{"compound": "Hf₂PbSrO₆", "space_group": "Amm2, #38", "system": "uniaxially strained by -1.6% along [010]", "method": "DFT (PBEsol)", "unit-cell edge length a [Å]": 4.151, "lattice constant b [Å]": 8.043, "c [Å]": 8.176, "crystallographic density Dx [g/cm3]": 9.098, "average nearest-neighbour interatomic distance [Å]": 2.145, "smallest first-neighbour distance of oxygen [Å]": 2.024}